DFT results

Ti3AlN in Cmcm, orthorhombic; derived from our DFT code (r2SCAN) and from the RPA on formation and cohesion (on r2SCAN's orbitals); absolute difference between the RPA and DFT formation energies: 0.10 eV/atom
RhTaO4 in I4_1md, tetragonal; derived from our DFT code (r2SCAN) and from the RPA on formation and cohesion (on r2SCAN's orbitals); absolute difference between the RPA and DFT formation energies: 0.08 eV/atom
chalcopyrite BeSiN2 in I-42d, tetragonal; derived from VASP (r2SCAN) and from the RPA on formation and cohesion (on r2SCAN's orbitals); absolute difference between the RPA and DFT formation energies: 0.03 eV/atom
Ti4CO4 in C2/m, monoclinic; derived from our DFT code (r2SCAN) and from the RPA on formation and cohesion (on r2SCAN's orbitals); absolute difference between the RPA and DFT formation energies: 0.10 eV/atom
ScTi2CN2 in Immm, orthorhombic; derived from our DFT code (r2SCAN) and from the RPA on formation and cohesion (on r2SCAN's orbitals); absolute difference between the RPA and DFT formation energies: 0.12 eV/atom
Y3ZrO6 in R-3; derived from VASP (r2SCAN) and from the RPA on formation and cohesion (on r2SCAN's orbitals); absolute difference between the RPA and DFT formation energies: 0.01 eV/atom
IrB in I4_1md, tetragonal; derived from our DFT code (r2SCAN) and from the RPA on formation and cohesion (on r2SCAN's orbitals); absolute difference between the RPA and DFT formation energies: 0.05 eV/atom
Sc2GaP in Cmcm, orthorhombic; derived from our DFT code (r2SCAN) and from the RPA on formation and cohesion (on r2SCAN's orbitals); absolute difference between the RPA and DFT formation energies: 0.07 eV/atom
Y2GaP in Cmcm; derived from our DFT code (r2SCAN) and from the RPA on formation and cohesion (on r2SCAN's orbitals); absolute difference between the RPA and DFT formation energies: 0.03 eV/atom
HfIrAl in Pnma, orthorhombic; derived from VASP (r2SCAN) and from the RPA on formation and cohesion (on r2SCAN's orbitals); absolute difference between the RPA and DFT formation energies: 0.10 eV/atom
rhombohedral BaCeO3 in R-3c; derived from our DFT code (r2SCAN) and from the RPA on formation and cohesion (on r2SCAN's orbitals); absolute difference between the RPA and DFT formation energies: 0.02 eV/atom
TaO2F in P3_121, trigonal; derived from our DFT code (r2SCAN) and from the RPA on formation and cohesion (on r2SCAN's orbitals); absolute difference between the RPA and DFT formation energies: 0.14 eV/atom